Computed values

DFT (r2SCAN) predicts that ordered Sr0.5Ca0.5F2 (space group P4/mmm) (-3% isotropic strain within the (001) plane) has a mean electron effective mass of 0.63 electron masses.

DFT (LDA) gives cadmium hafnate (space group R-3) (under 6 GPa pressure) a volume of 12.1 Å³ per atom.